Task: estimate the transition-state theory with Eckart tunneling on PBE0-D3(BJ)//ωB97X-D3(BJ) result for the gas-phase oxidative addition Ru(tmm)(CO)2 + SiH2Cl2 → Ru(SiH2Cl)(tmm)Cl(CO)2 (tmm: trimethylenemethane) (remark: the same calculation in ωB97M-V missed its lab check on rates; overstated, as the saddle lies below the reactants; may be far slower at low pressure; the pair may be trapped as a complex).
Answer: log10(k_∞/cm³ molecule⁻¹ s⁻¹) at 100 °C -13.5, log10(k_∞/cm³ molecule⁻¹ s⁻¹) at 200 °C -14.0, log10(k_∞/cm³ molecule⁻¹ s⁻¹) at 300 °C -14.3 and log10(k_∞/cm³ molecule⁻¹ s⁻¹) at 400 °C -14.5

Q: What does transition-state theory with Eckart tunneling on PBE0-D3(BJ)//ωB97X-D3(BJ) give for the gas-phase addition MoO2Cl2 + SiH2Cl2 → MoO(SiH2ClO)Cl3 (remark: not checked against measurements; may be far slower at low pressure)?
A: The log10(k_∞/cm³ molecule⁻¹ s⁻¹) at 100 °C is -25.0, the log10(k_∞/cm³ molecule⁻¹ s⁻¹) at 200 °C is -23.0, the log10(k_∞/cm³ molecule⁻¹ s⁻¹) at 300 °C is -21.6 and the log10(k_∞/cm³ molecule⁻¹ s⁻¹) at 400 °C is -20.6.

Task: estimate the transition-state theory with Eckart tunneling on r2SCAN-D4//ωB97X-D3(BJ) result for the gas-phase abstraction Si(CH3)3(N(CH3)2) + OH → Si(CH2)(CH3)2(N(CH3)2) + H2O.
Answer: log10(k_∞/cm³ molecule⁻¹ s⁻¹) at 100 °C -9.7, log10(k_∞/cm³ molecule⁻¹ s⁻¹) at 200 °C -10.3, log10(k_∞/cm³ molecule⁻¹ s⁻¹) at 300 °C -10.8 and log10(k_∞/cm³ molecule⁻¹ s⁻¹) at 400 °C -11.1

Task: estimate the transition-state theory with Eckart tunneling on r2SCAN-D4//ωB97X-D3(BJ) result for the gas-phase protolysis Ir(MeCp)(cod) + HI → Ir(cod)I + MeCpH (MeCpH: 1-methylcyclopentadiene, cod: 1,5-cyclooctadiene) (remark: the same calculation in ωB97M-V missed its lab check on rates).
Answer: log10(k_∞/cm³ molecule⁻¹ s⁻¹) at 100 °C -20.9, log10(k_∞/cm³ molecule⁻¹ s⁻¹) at 200 °C -19.5, log10(k_∞/cm³ molecule⁻¹ s⁻¹) at 300 °C -18.5 and log10(k_∞/cm³ molecule⁻¹ s⁻¹) at 400 °C -17.9